Fe<sub>5</sub>Te<sub>4</sub> in I4/m, no. 87 by MACE-MPA-0 (machine-learned potential) -> K<sub>0</sub> 53 GPa